DFT results

Q: What does PET-OMAD-S (machine-learned potential) give for Ru$_{2}$Ta$_{3}$W [No. 74]?
A: The B$_{0}$ is 251 GPa.

Task: estimate the DFT-r2SCAN result for Ni substituting for Co in ScCoIn5 [P4/mmm] (1 in 4).
Answer: substitution energy -0.52 eV

Q: What does DFT-HSE06 give for ClO$_{2}$SbSr [No. 63]?
A: The formation energy per atom is -2.17 eV atom⁻¹.

Q: What does DFT-r2SCAN give for AgIrRu$_{6}$ [No. 123]?
A: The a is 3.817 Å and the c lattice constant is 7.684 Å.

Task: estimate the TM result for a free-standing 2D crystal of S$_{7}$SeSn$_{3}$Ti [No. 6] (2-layer stack) (remark: doubtful).
Answer: ionization energy 6.16 eV

Task: estimate the OFR2 result for NbTa$_{4}$W [No. 123].
Answer: calculated E$_{g}$ 0.00 eV

Q: What does r2SCAN+rVV10 give for the (110) surface of Ni5As [C2/m] (4.1 Å film)?
A: The work function is 4.99 eV.

Q: What does BEEF-vdW give for a Pb dopant on a Sn site (Pb$_{\mathrm{Sn}}$) (site 3 of 8) in Ge$_{7}$SiSn$_{8}$ [No. 1] (site fraction 1/16) (remark: doubtful: it includes the strain energy of another functional's geometry)?
A: The substitution energy is 0.56 eV.

Q: What does rVV10 give for a free-standing 2D crystal of InS$_{3}$Sb [No. 12] (1-layer-thick film)?
A: The calculated E$_{g}$ is 1.18 eV.

Task: estimate the DFT-PBEsol result for an AgC$_{2}$Li(11$\bar{2}$0) slab [No. 187] (5.6 Å thick).
Answer: CBM depth below vacuum 4.12 eV

Task: estimate the r2SCAN+rVV10 result for a perovskite CoF$_{3}$Na(0 0 1) slab (10.7 Å thick) (remark: not the ground state).
Answer: magnetic moment per atom 0.60 μB per atom

Q: What does DFT-HSE06 give for a free-standing 2D crystal of SSb$_{2}$Sc$_{2}$Te$_{5}$ (remark: doubtful)?
A: The ionization energy is 5.46 eV.

Q: What does MACE-MPA-0 (machine-learned potential) give for a neutral Nb vacancy (site 1 of 2) in ZrNb2N3 [R32] (48-atom cell, from the pure elements)?
A: The E$_{f}$ is 2.55 eV.

Q: What does DFT-HSE06 give for a neutral Cr vacancy (site 4 of 4) in KCr3S5 [C2/m] (36-atom cell) (remark: not the ground state; doubtful: a reported test of magnetic order or of stability may not show what is said of it)?
A: The maximum local spin moment is 2.983 μB.

Q: What does MACE-MPA-0 (machine-learned potential) give for Ni substituting for Al (site 2 of 2) in LaIrAl2 [R3m] (1 in 16)?
A: The substitution energy is 0.19 eV.

Q: What does TM give for the (001) surface of LaAlO3 [C2/c] (11.3 Å film) (remark: doubtful: it includes the strain energy of another functional's geometry)?
A: The γ$_{surf}$ is 0.82 J m-2.

Task: estimate the DFT-r2SCAN result for a neutral Ba self-interstitial (Ba$_{\mathrm{i}}$) in BaInIrZn [No. 160] (simulation box of 32 atoms).
Answer: maximum host-atom displacement 0.440 Å

Task: estimate the DFT-r2SCAN result for AgGaPd$_{2}$ [No. 123].
Answer: average DOS within approximately ±0.2 eV of the Fermi level 0.280 states/eV per atom and average Fermi velocity 8.879 10⁵ m/s

Task: estimate the DFT-r2SCAN result for the (110) surface of Pt7Sn3 [C2/m] (7.6 Å film) (remark: doubtful: it includes the strain energy of another functional's geometry).
Answer: γ$_{surf}$ 1.41 J m-2

Q: What does DFT-PBEsol give for BrClCs$_{2}$F$_{4}$Pt [No. 107]?
A: The average electron effective mass is 0.60 mₑ.

Q: What does DFT-r2SCAN give for a Sc$_{4}$Y(1 1 0) slab [No. 87] (15.5 Å thick)?
A: The work function is 3.07 eV.

Q: What does DFT-PBEsol give for Cr substituting for Nb in TaNbMo6 [P4/mmm] (1 in 4)?
A: The substitution energy is 0.74 eV.

Task: estimate the DFT-HSE06 result for an AlCaMg(10$\bar{1}$0) slab [No. 189] (13.5 Å thick) (remark: doubtful).
Answer: average DOS within approximately ±0.2 eV of the Fermi level 0.462 states/eV per atom

Task: estimate the PET-OMat-S (machine-learned potential) result for Ga6Al2P4Sb3As [Cm].
Answer: v$_{L}$ (polycrystal) 4.938 km s⁻¹, polycrystalline transverse sound velocity 2.869 km s⁻¹ and elastic-constant Debye temperature T$_{D}$ 327.1 K